## interface between Zn$_{3}$Ta and a-Al$_{2}$O$_{3}$
r2SCAN results
remark: a learned potential made the glass
Φ$_{m}$,vac (separated metal slab): 4.09 eV
work per unit area to separate the interface without relaxation: 0.935 J/m^2

## BaAu$_{2}$O$_{4}$ (112) with a CdF$_{2}$ (110) overlayer
r²SCAN+rVV10 with HSE06 band edges results
valence band step from BaAu$_{2}$O$_{4}$ to CdF$_{2}$: -3.15 eV
conduction band step from BaAu$_{2}$O$_{4}$ to CdF$_{2}$: -0.929 eV